Simulation summary

r²SCAN+rVV10 predicts that Li2MgCdN2 (R3m) has a calculated smallest direct gap of 0.820 eV.

DD-r²SCANH predicts that ordered Hf0.5Zr0.5O2 (Pmn21) (uniaxial strain ε = +3% along [100]) has a calculated smallest direct gap of 5.479 eV.

PBE0 gives RbSnSe2F (P21/m) a calculated smallest direct gap of 2.518 eV.

r²SCANh+SOC predicts that PbGe2SSeTe (I4mm) has a calculated smallest direct gap of 0.681 eV.

HISS gives MgBeZn2Te4 (R3m) (-2.4% equibiaxial strain in (10-10)) a calculated smallest direct gap of 3.019 eV, an energy relative to the unstrained cell of 10.01 meV/atom and a mean in-plane stress, positive in tension of -2.421 GPa.

HSE06 predicts that NaGaSi (P63/mmc) has a calculated smallest direct gap of 0.946 eV.

r2SCAN predicts that Cs2AuI (P4/mmm) has a calculated smallest direct gap of 3.130 eV.

HSE06 predicts that Mg5ZnO6 (P-6m2) (pressurized to 2 GPa) has a calculated smallest direct gap of 4.699 eV.

r2SCAN gives Sr2HgO2Cl2 (C2/m) a calculated smallest direct gap of 4.369 eV.

HSE06+D3(BJ) gives MgAu2F8 (C2/m) (-1.5% equibiaxial strain in (001)) a calculated smallest direct gap of 4.042 eV, an energy relative to the unstrained cell of 2.774 meV/atom and a mean in-plane stress, positive in tension of -2.189 GPa.

HSE06 predicts that RbSbTe2 (R3m) has a calculated smallest direct gap of 1.655 eV and a hole mass (harmonic mean over directions) of 0.952 m_e.

HSE06 gives TiSi4C5 (I-4) (+2.4% biaxial strain in the (001) plane) a calculated smallest direct gap of 2.951 eV.

LDA (VWN) gives SrSnTe2 (Cm) a calculated smallest direct gap of 0.804 eV.

HSE06 predicts that GaPS2Se2 (P1) has a calculated smallest direct gap of 3.365 eV.

PBEsol predicts that B2PSb (R3m) has a calculated smallest direct gap of 1.497 eV.

GW (G₀W₀@HSE06) gives CdSnZn2Te4 (I-4) (uniaxial strain ε = -0.75% along [001]) a calculated smallest direct gap of 2.046 eV.